Calculated properties

monoclinic EuI2
functional: r²SCAN+rVV10
rms displacement along one axis at 0 K (Eu): 0.043 Å
rms displacement along one axis at 0 K (I): 0.048 Å